Computed values

r²SCAN+rVV10 run on (CO2)(BCl3) [P63/mmc] finished: crystal density = 1.71 g/cm^3, cohesion energy = 4.62 eV atom⁻¹
r²SCAN+rVV10 run on Bi2O3 [P21/m] finished: net magnetization = 0.00 μB/atom
r²SCAN run on TiAl2Si(111) slab [Pmma] finished: E_vac − EF = 4.19 eV
r²SCAN+rVV10 run on In2SiF6 [Fm-3m] finished: elastic shear modulus = 3 GPa, E = 10 GPa